At the r²SCAN+SOC level, TaInS2 in P-6m2 shows a volume of 20.9 Å3/atom.